Computed values

[r2SCAN+rVV10] OH-terminated α-cristobalite SiO₂(101) with 4.9 single Si-OH groups per nm², band of the Si-O stretch of OH bonded to Si (mixed with the bend of OH bonded to Si; motion of the slab's own bonds; 9 modes per cell) at the reacting site before the step O-H* + Hf(OMe)4 → O-Hf(OMe)3* + MeOH, cell area 1.6 nm²: d_avg of the bonds involved in the stretching mode = 1.630 Å, k∥ (Cartesian, interatomic, along the bond) = 26.3 eV/Å², weight of the assigned motion in the band = 54 %